Al12Nb2TiW [Cmm2], neutral Ti antisite on the Al site (next to 8 Al, 2 Ti and 2 W), pure-element reservoirs, 48-atom supercell
functional: optB88-vdW
remark: doubtful: it includes the strain energy of another functional's geometry
formation energy: 0.73 eV

ordered InP0.25As0.25Sb0.5 [Amm2]
functional: LDA
remark: doubtful: it includes the strain energy of another functional's geometry
formation energy: -0.11 eV per atom

Hf4MoPd3 (110) surface [P4/mmm], slab thickness = 11.5 Å
functional: r2SCAN
work function: 4.06 eV

CaMg6Y [P4/mmm], neutral Y antisite on the Mg site (site 2 of 2), pure-element reservoirs, 32-atom supercell
functional: HSE06
remark: doubtful: it includes the strain energy of another functional's geometry
formation energy: 0.29 eV

CrNi5 (10-10) surface [P-62m], slab thickness = 11.0 Å
functional: HSE06
remark: doubtful: it includes the strain energy of another functional's geometry
surface energy: 1.49 J/m²

AsBiCa2Cd [Cmc2_1]
functional: MACE-MPA-0+D3(BJ) (machine-learned potential)
volume: 27.1 Å³ per atom

Au2CuSn [R3m], Zn replacing Au (11-fold site), 6.25% Zn-doped
functional: HISS
density of states within about 0.4 eV of the Fermi level: 0.236 states/eV per atom

Cu2MgSrZn2 (11-20) surface [P-3m1], slab thickness = 8.6 Å
functional: r2SCAN
remark: doubtful
density of states within about 0.2 eV of the Fermi level: 0.592 states/eV per atom

B3Hf2 (100) surface [Cmcm], slab thickness = 6.9 Å
functional: r2SCAN
mean distance to the nearest neighbour: 2.057 Å
distance between the film's outermost nuclei: 5.305 Å
shortest distance between two atoms: 1.783 Å

ordered Ge0.4Si0.6C, Pb replacing Si (site 2 of 3) in a sheet, site fraction 1/12
functional: r2SCAN+SOC
density of states within about 0.4 eV of the Fermi level: 0.115 states/eV per atom

Ga4AlAs3Sb2 [Cm], neutral Al interstitial, 30-atom cell, from the pure elements
functional: r2SCAN
remark: doubtful
formation energy: 3.02 eV

Ca2RuSi2 (001) surface [C2/m], slab thickness = 8.8 Å
functional: r2SCAN+rVV10
work function: 3.07 eV

AlC2MoNb2 [P3m1], neutral vacant Nb site (site 4 of 4), pure-element reservoirs, 48-atom supercell
functional: PET-MAD-S 1.6 (machine-learned potential)
formation energy: 4.90 eV

Al3Ti4, slab model of the (0001) surface, roughly 11 angstroms thick
functional: r2SCAN
remark: doubtful: the cells may be in different spin or electronic states, so their differences needn't come from the stated change
density of states within about 0.2 eV of the Fermi level: 0.906 states/eV per atom

rhombohedral LaAlO3 [R-3c], Hg substituting for Al, 1 in 14
functional: r2SCAN
net spin moment of the cell: 1 μB
largest spin moment on one atom: 0.248 μB

Ge2InLa6 [P-62m]
functional: mBEEF
remark: doubtful: it includes the strain energy of another functional's geometry
formation energy: -0.60 eV per atom

B12Lu [Fm-3m]
functional: r2SCAN
lattice constant a: 7.443 Å
density: 4.908 g/cm³
mean distance to the nearest neighbour: 1.784 Å
shortest distance between two atoms: 1.702 Å
expt.: a = 7.464 Å (UB12 type), density = 4.87 g/cm³ (cubic)

Co4Ga3Ta (100) surface [I4/mmm], slab thickness = 6.1 Å
functional: r2SCAN+rVV10
density of states within about 0.2 eV of the Fermi level: 0.532 states/eV per atom
spin polarisation near the Fermi level: -23.16 %
largest spin moment on one atom: 1.160 μB

LaGeI [P-3m1], sheet, 2 layers
functional: r2SCAN+D3(BJ)
remark: doubtful
cleavage energy: 0.19 J/m²

CeCuOTe [P4/nmm]
functional: PBEsol
spin polarisation near the Fermi level: 98.55 %
largest spin moment on one atom: 0.826 μB

Au2Ga2Sb [P63/mmc]
functional: r2SCAN+SOC
density of states within about 0.2 eV of the Fermi level: 0.308 states/eV per atom

FeLaSn3 [I4mm], Co replacing Fe, site fraction 1/5
functional: PBEsol
substitution energy: -0.52 eV

Hf2N5NbZr2 [C2], W replacing Zr (site 1 of 2), site fraction 1/6
functional: rev-vdW-DF2
density of states within about 0.4 eV of the Fermi level: 0.320 states/eV per atom

Cl4Fr2Mn [I4/mmm]
functional: GAM
largest spin moment on one atom: 4.510 μB

NbSe4Zr [P2/m], nanosheet, 1 layer thick
functional: r2SCAN+D3(BJ)
cleavage energy: 0.43 J/m²

LiCaGaF6 [P312]
functional: PBEsol
calculated widest gap near the Fermi level: 6.601 eV
calculated gap between filled and empty levels: 6.601 eV

S4SnW [P1]
functional: optB88-vdW
volume: 21.6 Å³ per atom

NTi2Zr [Cmmm]
functional: GAM
density of states within about 0.4 eV of the Fermi level: 0.593 states/eV per atom

IrScSn (10-10) surface [P-62m], slab thickness = 6.5 Å
functional: PBEsol
work function: 3.95 eV

C2Nb2TiW [Pm], neutral vacant C site (next to 2 Nb, 1 Ti and 3 W), 24-atom supercell
functional: r2SCAN
mean outward shift of the defect site's first shell of neighbours: -0.029 Å
largest shift of a host atom: 0.133 Å

Ru2Si [Pnma], Fe substituting for Si, 1 in 8
functional: r2SCAN
density of states within about 0.4 eV of the Fermi level: 0.741 states/eV per atom

nordenskiöldine (B2CaO6Sn), neutral H interstitial, 40-atom supercell
functional: HSE06
calculated widest gap near the Fermi level: 3.039 eV
calculated gap between filled and empty levels: 1.551 eV
net spin moment of the cell: 1 μB